Calculated properties

cubic InP (#216), carbon–oxygen defect pair (C$_{P}$–O$_{P}$), charge 0, atom: C with 4 In at 2.18 to 2.26 Å, part of the defect by DFT (r2SCAN) -> net Bader charge on C in the ground state -1.15 e
gas-phase abstraction from Ta(CH$_3$O)$_5$ by CH$_3$ to form Ta(CH$_3$O)$_4$(HCHO) and CH$_4$ by PW6B95-D3(BJ)//ωB97X-D3(BJ) (remark: the same calculation in ωB97M-V missed its lab check on activation energies) -> enthalpy barrier at 298 K with respect to the free reactants on the doublet potential energy surface 26.6 kJ/mol
the intermediate in the aqueous oxidation of the Si-Si bond of Si(OH)-Si at a corner of a ten-atom cage cut from silicon and capped with H, as on a (111) face (a cluster model of silicon) by H2O2 with F⁻, 3 further explicit waters, etchant at 1 mol/L, its parts already together, multistep oxidation; at this point: adduct by B3LYP-D4/C-PCM -> length of the Si–Si bond to the leaving group 2.379 Å
a-InZnO (In:Zn = 1:1), Zn atom (bonded to 4 O at 1.87 to 2.19 Å), no defects, quench #6 by HSE06 on r2SCAN geometries (remark: such values missed their lab check; a learned potential made the glass) -> zinc-67 quadrupolar coupling C_Q 28.5 MHz
HfSiO4 (I41/amd), Ti on Hf's site next to a vacancy of O, charge -1, spin 1/2, about Cs symmetry, nucleus: O with 1 Si at 1.64 Å, 1 Hf at 2.09 Å and 1 Ti at 2.21 Å, 2.21 Å from the atom with the most spin by DD-PBE0 on HSE06 geometries -> ¹⁷O isotropic hyperfine coupling constant 2.72 MHz, axial component of the ¹⁷O hyperfine tensor, (A∥ − A$_{iso}$)/2 -0.71 MHz, spin density integrated over the atom's Voronoi cell 0.002 electrons
Sn at the (21-31) twin boundary in hcp Ru, 1.07 solute atoms per nm² by RPBE (remark: the same calculation in r2SCAN missed its lab check) -> segregation energy at the most stable site, relative to the most stable site in bulk Ru (negative = bound) -1.13 eV
interstitial H in amorphous In2O3 (in cells of 150 atoms) by DD-PBE0 (remark: a learned potential made the glass; the activation energy is too high, to judge by measurements on In-Ga-Zn oxides) -> standard deviation over samples of the long-range migration barrier from the deepest site, charge +1 0.11 eV
sinoite (Si$_2$N$_2$O), fluorine–fluorine defect pair (F$_{O}$–F$_{O}$), charge -1, spin 1/2, about Cs symmetry, nucleus: Si with 3 N at 1.74 to 1.77 Å, 2.94 Å from the atom with the most spin, mean of 2 alike by hybrid DFT (HSE06) (remark: this charge is never the stable one; the isotropic part lacks core polarization) -> isotropic ²⁹Si hyperfine parameter A$_{iso}$ -11.4 MHz, ²⁹Si anisotropic hyperfine parameter b (with A∥ = a + 2b) -0.87 MHz
AlV$_2$C (#194), bismuth incorporated on the carbon sublattice (Bi$_{C}$) by DFT (r2SCAN) (remark: not checked against measurements) -> defect formation energy of dissolved Bi, carbon chemical potential from diamond, Bi from its bulk 10.70 eV
the reaction cyclo[CCCH2CH2CCCH2CH2]* + O* → cyclo[CCCH2CH2CCCH2CH]* + OH* on Ir(100) by r2SCAN+rVV10//rev-vdW-DF2 (remark: not checked against measurements) -> reaction energy with each species adsorbed separately -0.32 eV
β-Si$_3$N$_4$(0001) surface with 6.0 NH$_2$ groups and 6.0 NH groups per nm², etch step (*N)SnF3 + HCl(g) → *NH + SnClF3(g) (HCl breaking the last Sn-N back bond; once the site has reacted with 2 HF; Sn in place of the reacting Si atom; the site also has a dative bond to *NH; the site also has a dative bond to *NH2), simulation cell of 1.50 nm² by transition-state theory on rev-vdW-DF2//r2SCAN+rVV10 (remark: r2SCAN+rVV10 missed its lab check on barriers; a higher saddle may lie on the way; the products lie above the transition state; the saddle covers only a later part of the step) -> log₁₀ of the barrier-crossing rate (s⁻¹ per free site) from the gas phase at 250 °C and 1 Torr -1.1, log₁₀ of the barrier-crossing rate (s⁻¹ per free site) from the gas phase at 600 °C and 1 Torr 0.1
gas-phase dissociative electron attachment e⁻ + AlMe2(iPr-amd) → AlMe(iPr-amd) + CH3⁻, iPr-amd: N,N'-diisopropylacetamidinato by B2GP-PLYP-D3(BJ)//ωB97X-D3(BJ) (remark: not checked against measurements) -> 0 K thermochemical threshold energy 3.67 eV
aqueous-phase scission of the tungsten–oxygen bond in WO$_2$(OH)-OWO$_2$OH (a molecular model for WO$_3$) by HF, plus 3 explicit H2O, etchant conc. 1 M, route beginning with attachment of the incoming group to the metal by r2SCAN-D4/SMD//B3LYP-D4 (remark: this method missed its lab check; the change with temperature is unreliable; the metal has fewer neighbors than in many solids, so may react far more easily than its film; the metal may hold too few waters; ωB97M-V's barriers on metals are below measured ones; forms with a further bridge, which can be much lower, were left out) -> log10(k$_{Eyring}$/s⁻¹) per bond at 80 °C with 1 mol/L etchant 6.0
Pd2Si (P-62m), Ru migration by the vacancy mechanism, on Pd's site, paired with a vacancy of Pd by DFT (r2SCAN) -> Bader charge on Ru in the most stable configuration -0.78 e, μ(Ru) in the lowest-energy state 0 μB, defect relaxation volume in the ground state -6.3 Å^3, closest Ru-Si contact in the lowest-energy structure 2.33 Å, closest Ru-Pd contact in the lowest-energy structure 2.85 Å
non-crystalline Ga$_2$O$_3$, O atom (bonded to 3 Ga; 3.02 Å from the defect) at interstitial H (charge +1; as a hydroxyl; nearest metals Ga at 2.5 Å, Ga at 2.5 Å, Ga at 2.8 Å, Ga at 2.9 Å and Ga at 3.2 Å) by HSE06 on r2SCAN geometries (remark: such values missed their lab check; a learned potential made the glass; includes a lasting rearrangement of the glass) -> ¹⁷O quadrupole coupling constant (C_Q) 6.01 MHz
gaseous GaCp3, name: tris(cyclopentadienyl)gallium by binary-encounter-Bethe (BEB) theory on Hartree-Fock orbitals with an ωB97M-V threshold (remark: not checked against measurements) -> total electron ionization cross section at 10 eV 1.50 Å², total electron ionization cross section at 12 eV 3.69 Å², total electron ionization cross section at 15 eV 7.03 Å², total electron ionization cross section at 20 eV 14.1 Å², total electron ionization cross section at 30 eV 24.9 Å², total electron ionization cross section at 50 eV 33.8 Å²